DFT results

a-InZnO (In:Zn = 2:1), O atom (neighbours Zn at 2.06 Å (which has 4 O), In at 2.12 Å (5 O), In at 2.16 Å (5 O), In at 2.52 Å (6 O); 1.9 Å from the defect) at an O vacancy (charge +2; the missing O was bonded to 3 In; nearest metals In at 1.9 Å, In at 2.2 Å, In at 2.5 Å, In at 3.0 Å and In at 3.2 Å), 1 eV broadening, energies calibrated against the measured ZnO peak | r2SCAN with half a core hole (remark: not checked against measurements; a learned potential made the glass) | O K-edge σ_abs at peak 1 of 4: 0.85 Mb | oxygen K-edge photoabsorption cross section at peak 2 of 4: 1.03 Mb | peak absorption cross section σ_peak at the oxygen K edge (3rd peak out of 4): 0.50 Mb | photoabsorption cross-section σ at O K-edge peak 4 of 4: 0.48 Mb
amorphous mixed oxide of indium, gallium and zinc in the atomic proportions 1:2:1, O atom (neighbours Ga at 1.91 Å (which has 4 O), Ga at 1.92 Å (4 O), In at 2.28 Å (5 O), In at 2.38 Å (6 O)), non-defective cell, melt-quench realization 5, spectrum broadened by 1 eV, photon energies calibrated using the experimental ZnO peak | LAK with a full core hole on r2SCAN geometries (remark: not checked against measurements; a learned potential made the glass) | O K-edge σ_abs at peak 1 of 4: 1.09 Mb | oxygen K-edge photoabsorption cross section at peak 2 of 4: 0.85 Mb | peak absorption cross section σ_peak at the oxygen K edge (3rd peak out of 4): 0.37 Mb | photoabsorption cross-section σ at O K-edge peak 4 of 4: 0.39 Mb
a-InGaO (In:Ga = 1:5), O atom (neighbours Ga at 1.83 Å (which has 4 O), Ga at 1.84 Å (5 O), Ga at 2.02 Å (5 O)), non-defective cell, melt-quench realization 4, spectrum broadened by 1 eV, photon energies calibrated using the experimental ZnO peak | r2SCAN with a full core hole (remark: not checked against measurements; a learned potential made the glass) | O K-edge σ_abs at peak 1 of 3: 0.89 Mb | oxygen K-edge photoabsorption cross section at peak 2 of 3: 0.97 Mb | peak absorption cross section σ_peak at the oxygen K edge (3rd peak out of 3): 0.40 Mb
a-InGaO (In:Ga = 3:1), O atom (neighbours In at 2.10 Å (which has 5 O), In at 2.15 Å (6 O), In at 2.17 Å (6 O)), non-defective cell, melt-quench realization 7, spectrum broadened by 1 eV, photon energies calibrated using the experimental ZnO peak | r2SCAN with a full core hole (remark: not checked against measurements; a learned potential made the glass) | O K-edge σ_abs at peak 1 of 4: 1.12 Mb | oxygen K-edge photoabsorption cross section at peak 2 of 4: 0.66 Mb | peak absorption cross section σ_peak at the oxygen K edge (3rd peak out of 4): 0.65 Mb | photoabsorption cross-section σ at O K-edge peak 4 of 4: 0.36 Mb